| Formula | Space group | Case | Functional | Calculated smallest direct gap [eV] |
|---|---|---|---|---|
| C6H10Cl4N4Pd | P-1 | on the lattice of C6H10Cl4N4Ni | r2SCAN+D3(BJ) | 2.181 |